DFT results

We ran rev-vdW-DF2 on Ti(N(CH3)2)2Cl adsorbed on Al-terminated γ-TiAl(110) and found that its shortest bond from adsorbate Ti to surface Ti is 2.80 Å, its shortest bond from adsorbate Ti to surface Al is 2.82 Å, its shortest bond from adsorbate N to surface Al is 2.00 Å, its Ti-N bond length within the adsorbate is 2.12 Å, its C-N bond length within the adsorbate is 1.48 Å and its Ti-Cl bond length within the adsorbate is 2.27 Å. When Ti(CH2)(CH3) on Al-terminated Al3Ti(110) is calculated with rev-vdW-DF2, the shortest bond from adsorbate Ti to surface Ti is 2.51 Å, the shortest bond from adsorbate Ti to surface Al is 2.70 Å, the shortest bond from adsorbate C to surface Al is 2.11 Å, the longest Ti-C bond length within the adsorbate is 2.25 Å, the longest C-H bond length within the adsorbate is 1.13 Å and the Ti-H bond length within the adsorbate is 2.08 Å.